Computed values

According to DFT (r2SCAN), ScMgRh2Ga2 in P-3m1 has an imaginary part of the interband dielectric function at 3 eV of 13 and an imaginary part of the interband dielectric function at 5 eV of 6.6.